| Formula | System | Functional | Remark | Result |
|---|---|---|---|---|
| diffusion of gold in bulk rhodium | - | GGA-PBEsol | the same calculation in r2SCAN missed its lab check | Em(Au_Rh–V_Rh) 2.02 eV |
| amorphous mixed oxide of indium, gallium and zinc in the atomic proportions 2:3:1 | H on metal at an O vacancy holding two H (charge 0) | HSE06 on r2SCAN geometries | such values missed their lab check, which had only other elements; a learned potential made the glass; some sites include a lasting rearrangement of the glass | site-averaged ²H NMR quadrupolar coupling magnitude C_Q (16 sites) 0.075 MHz; smallest absolute ²H quadrupole coupling constant C_Q among 16 sites 0.038 MHz; highest absolute value of C_Q(²H) across 16 sites 0.109 MHz; 1σ width of the distribution of ²H quadrupolar coupling (C_Q) magnitudes over 16 sites 0.018 MHz |